Computed values

With r2SCAN+rVV10, we obtain for a freestanding (10-10)-oriented α-Al2O3 (corundum structure, R-3c) film 12 cation layers thick (indexed on a 4.8 × 4.8 × 13.0 Å cell, with 2 × (O replaced by 2 F) on each face per 62 Å² cell) (remark: not checked against measurements) a cation layer 1–2 spacing (numbering from the higher-E_vac side) of 1.495 Å, a cation layer 2–3 spacing (numbering from the higher-E_vac side) of 1.377 Å, a cation layer 3–4 spacing (numbering from the higher-E_vac side) of 1.355 Å, a cation layer 4–5 spacing (numbering from the higher-E_vac side) of 1.380 Å, a cation layer 5–6 spacing (numbering from the higher-E_vac side) of 1.365 Å and a cation layer 6–7 spacing (numbering from the higher-E_vac side) of 1.376 Å. Calculations on a free-standing (211) slab of antipolar orthorhombic (Pbca) ZrO2 with 2 cation layers (indexed on a 10.1 × 5.3 × 5.1 Å cell, bare) with r2SCAN+rVV10 (remark: not checked against measurements; it may have no barrier to the lower form; only metastable) yield an interlayer spacing between cation layers 1 and 2 (numbered from the surface, averaged over both faces) of 2.972 Å. With r2SCAN+rVV10, we obtain for a polar o-phase (Pca21) HfO2 (111) film with 3 layers of metal ions and vacuum on both sides (polar axis c, with 4 H2O taken up on each face per 45 Å² cell) (remark: not checked against measurements) an interplanar spacing of cation planes 1 and 2, indexed from the surface the polarization points toward of 2.967 Å and an interplanar spacing of cation planes 2 and 3, indexed from the surface the polarization points toward of 2.948 Å. Calculations on a slab model of the monoclinic Hf0.5Zr0.5O2 (-111) surface (P21/c, free-standing, 5 cation layers) (Hf and Zr in alternate planes, with 4 HF taken up on each face per 44 Å² cell) with r2SCAN+rVV10 (remark: not checked against measurements; sensitive to the arrangement of H) yield a cation layer 1–2 spacing (numbering from the higher-E_vac side) of 3.167 Å, a cation layer 2–3 spacing (numbering from the higher-E_vac side) of 3.155 Å, a cation layer 3–4 spacing (numbering from the higher-E_vac side) of 3.158 Å and a cation layer 4–5 spacing (numbering from the higher-E_vac side) of 3.170 Å. Calculations on a free-standing (0001) film of 10 cation layers cut from α (corundum, R-3c) Ga2O3 (indexed on a 5.0 × 5.0 × 13.4 Å cell, bare) with r2SCAN+rVV10 (remark: not checked against measurements) yield an interlayer spacing between cation layers 1 and 2 (numbered from the surface, averaged over both faces) of 1.780 Å, an interlayer spacing between cation layers 2 and 3 (numbered from the surface, averaged over both faces) of 2.302 Å, an interlayer spacing between cation layers 3 and 4 (numbered from the surface, averaged over both faces) of 2.260 Å, an interlayer spacing between cation layers 4 and 5 (numbered from the surface, averaged over both faces) of 2.230 Å and an interlayer spacing between cation layers 5 and 6 (numbered from the surface, averaged over both faces) of 2.238 Å. Calculations on a (10-10)-cut slab of B4 (wurtzite, P63mc) GaN with 6 cationic layers and vacuum on both sides (2×1 cell, with 2 NH3 taken up on each face per 33 Å² cell) with r2SCAN+rVV10 (remark: not checked against measurements) yield an interlayer spacing between cation layers 1 and 2 (numbered from the surface, averaged over both faces) of 2.770 Å, an interlayer spacing between cation layers 2 and 3 (numbered from the surface, averaged over both faces) of 2.757 Å and an interlayer spacing between cation layers 3 and 4 (numbered from the surface, averaged over both faces) of 2.755 Å. With r2SCAN+rVV10, we obtain for an unsupported 8-cation-layer slab model of the rutile (P42/mnm) SnO2 (100) surface (bare) (remark: not checked against measurements) an interlayer spacing between cation layers 1 and 2 (numbered from the surface, averaged over both faces) of 2.404 Å, an interlayer spacing between cation layers 2 and 3 (numbered from the surface, averaged over both faces) of 2.377 Å, an interlayer spacing between cation layers 3 and 4 (numbered from the surface, averaged over both faces) of 2.378 Å and an interlayer spacing between cation layers 4 and 5 (numbered from the surface, averaged over both faces) of 2.378 Å. With r2SCAN+rVV10, we obtain for a freestanding anatase (I41/amd) TiO2 (100) slab with 8 cation layers (2×1 cell, with 4 HCl taken up on each face per 72 Å² cell) (remark: not checked against measurements) an interlayer spacing between cation layers 1 and 2 (numbered from the surface, averaged over both faces) of 1.995 Å, an interlayer spacing between cation layers 2 and 3 (numbered from the surface, averaged over both faces) of 1.818 Å, an interlayer spacing between cation layers 3 and 4 (numbered from the surface, averaged over both faces) of 1.943 Å and an interlayer spacing between cation layers 4 and 5 (numbered from the surface, averaged over both faces) of 1.845 Å.